With r2SCAN+rVV10, we obtain for KNaGa2O4 in P-1 (remark: doubtful: it includes the strain energy of another functional's geometry) an energy per atom referenced to the C2/m atomic arrangement of 2.651 meV/atom. With rigid-ion Morse (force field), we obtain for monoclinic ordered Mg0.5Zn0.5O in No. 8 an energy per atom referenced to the C2/m atomic arrangement of 1.024 meV/atom.